Calculated properties

At the HSE06-D3(BJ)//r2SCAN+rVV10 level, the reaction O-H* + La(iPrCp)3 → O-La(iPrCp)2* + iPrCpH (first ligand exchange) on α-cristobalite SiO2(101) slab with 4.9 single Si–OH groups per square nanometer of surface (computational cell spanning 1.63 nm^2) shows a theoretical gap of the thin slab with its surface states (before the step) of 7.75 eV, a highest occupied level of the slab (before the step, relative to vacuum) of -9.20 eV, a lowest unoccupied level of the slab (before the step, relative to vacuum) of -1.44 eV, a theoretical gap of the thin slab with its surface states (after the step, with any gaseous product gone) of 4.22 eV, a highest occupied level of the slab (after the step, with any gaseous product gone, relative to vacuum) of -5.81 eV and a lowest unoccupied level of the slab (after the step, with any gaseous product gone, relative to vacuum) of -1.59 eV.